Compound, Case, Method, Remark, Result
the reaction CHCHCCH(O)CH2CHCC* → CHCHCCHO* + CH2CHCC* on Rh(100), -, harmonic transition-state theory on r2SCAN+rVV10//rev-vdW-DF2, the same calculation in rev-vdW-DF2 missed its lab check on barriers, "decadic logarithm of the forward rate coefficient in s⁻¹ at 200 °C 6.5; decadic logarithm of the forward rate coefficient in s⁻¹ at 300 °C 7.8; decadic logarithm of the forward rate coefficient in s⁻¹ at 400 °C 8.8; log10 of the reverse rate constant in s⁻¹ at 300 °C, per site at unit coverages -2.9"
*N₂H₄ → *NH₂NH + *H on Ru(101̄5) predosed with oxygen to 8.9 atoms nm⁻², 1.35 nm² cell, harmonic transition-state theory on optB88-vdW//rev-vdW-DF2, "the same calculation in rev-vdW-DF2 missed its lab check on clean surfaces' barriers; the layer rearranges into a higher form than its reference, and a lower one may exist; the search may have missed a lower arrangement of the layer", "decadic logarithm of the forward rate coefficient in s⁻¹ at 200 °C 0.1; decadic logarithm of the forward rate coefficient in s⁻¹ at 300 °C 2.5; decadic logarithm of the forward rate coefficient in s⁻¹ at 400 °C 4.1; log10 of the reverse rate constant in s⁻¹ at 300 °C, per site at unit coverages 7.6"
the reaction cyclo[C(CH2CH3)(O)CHCCHCH]* + O* → cyclo[C(CH2CH3)(O)CHCCCH]* + OH* on Ir(100), -, harmonic transition-state theory on rev-vdW-DF2, this method missed its lab check on barriers, "log10 of the forward rate constant in s⁻¹ at 200 °C, per site at unit coverages 1.9; log10 of the forward rate constant in s⁻¹ at 300 °C, per site at unit coverages 3.8; log10 of the forward rate constant in s⁻¹ at 400 °C, per site at unit coverages 5.2; log10 of the reverse rate constant in s⁻¹ at 300 °C, per site at unit coverages 2.9"